Calculated properties

* HgNa$_2$GeO$_4$ (space group I$\bar{4}$): r2SCAN formation energy -1.5 eV per atom
* CsNbMoN4 (space group P31c), temperature: 300: Boltzmann equation in PET-OMAD, on a structure that the potential relaxed and DFT didn't average lattice thermal conductivity at room temperature from the Boltzmann transport equation with a machine-learned potential 1.98 W/m·K, κ$_L$ along the highest-κ$_L$ direction (BTE, MLIP, 300 K) 2.82 W/m·K, LTC in the most thermally resistive direction at room temperature from the phonon Boltzmann equation with MLIP force constants 1.56 W/m·K, MLIP-based Boltzmann-transport lattice thermal conductivity anisotropy (highest/lowest direction) at room temperature 1.81, average isotopically pure lattice thermal conductivity at room temperature (BTE, machine-learning potential) 1.98 W/m·K, mean relative phonon linewidth at room temperature (BTE, machine-learning potential) 5.1 %
* La3CdO (space group Pm-3m): r2SCAN net magnetic moment μ 0.0 μB per atom
* Tl2TiS3 (space group Cmcm): r²SCAN+rVV10 volume per atom 26 Å3/atom
* WHfLi$_2$O$_6$ (space group R3): r2SCAN mass density 7.38 g cm⁻³, decomposition energy ΔE$_d$ (compound minus competing phases) 41 meV per atom, cohesive energy (E$_{coh}$) 6.25 eV per atom
* LuOAt (space group P2$_1$/c): r²SCAN+D4 formation energy -2.8 eV per atom
* Ta2Te (space group P4/nmm): r²SCAN+rVV10 width of the spectral range with hyperbolic behavior 0.00 eV, CIELAB chroma 5, L* 76, a* (+ red, − green) 2, yellowness (b*) 5, lowest plasma energy ħω_p over all polarisations 1.69 eV
* HgRb$_6$S$_4$ (space group P6$_3$mc): HSE06 theoretical minimum vertical gap between the valence and conduction bands 2.55 eV, theoretical E$_{gap}$ with SO coupling 2.52 eV
* VAlO$_2$F$_4$ (space group Pc): r²SCAN+rVV10 (remark: without LO-TO splitting) highest Γ-point phonon frequency 1009 1/cm
* SnI$_2$Cl$_4$ (space group Pca2$_1$): HSE06 theoretical bandgap energy 2.0 eV
* Sn$_2$BiTe$_2$ (space group R$\bar{3}$m): r2SCAN formation energy 0.0 eV per atom
* CsMoAsO6 (space group Ima2): r2SCAN mass density 5.38 g cm⁻³, decomposition energy ΔE$_d$ (compound minus competing phases) 27 meV per atom, cohesive energy (E$_{coh}$) 4.75 eV per atom
* Zn$_2$PoO$_3$Cl$_2$ (space group P2$_1$/m): r²SCAN+rVV10 lowest optical phonon frequency at Γ 31 1/cm, wavenumber of the highest vibrational mode at the Brillouin zone center with TO–LO splitting 722 1/cm, minimum principal static dielectric constant ε$_s$,min 8.38
* yttrium oxysulfide (space group P6$_3$/mmc): r2SCAN theoretical bandgap energy 3.3 eV [experiment: Y2O2S (P-3m1): band gap = 4.7 eV]
* Nd3InC (space group Pm-3m), (110) surface: r2SCAN workfunction 2.2 eV
* AlGa$_3$O$_6$ (space group R3): HSE06 volume per atom 9 Å3/atom
* lithium yttrium bromide (space group C2/m): r²SCAN+rVV10 volume per atom 26 Å3/atom
* NaTbW2O8 (space group P1): r2SCAN piezoelectric d coefficient for hydrostatic loading 3.1 pC/N, largest shear component of the piezoelectric tensor d$_{ij}$ 6.2 pC/N, largest squared coupling factor of the thickness-shear mode 2.9 %
* mercury gallium selenide (space group I$\bar{4}$2m): r²SCAN+rVV10 theoretical bandgap energy 1.2 eV [experiment: HgGa2Se4 (I-4): band gap = 1.95 eV (300 K, unpolarized, optical absorption)]
* ZnBN (space group P$\bar{6}$m2): r²SCAN+rVV10, for the best-conducting or the mean polarisation photon energy at which the interband ε$_2$ reaches 1 for the best-conducting or the mean polarization 2.27 eV, lowest plasmon energy (best-conducting or mean polarization) 1.83 eV
* ReB$_6$ (space group P$\bar{6}$m2): PBEsol, fully quasi-harmonic PBEsol orientation-averaged coefficient of linear thermal expansion α at room temperature in the full quasiharmonic approximation 4.7 10⁻⁶/K
* Rb2NaBiCl6 (space group Fm-3m): HSE06 theoretical bandgap energy 4.7 eV
* PtCa$_3$Sr (space group Pm$\bar{3}$m): r2SCAN net magnetic moment μ 0.0 μB per atom
* Al$_4$Ba (space group I4/mmm): PBEsol formation energy -0.2 eV per atom [experiment: formation enthalpy = -28 kcal/mol (298 K)]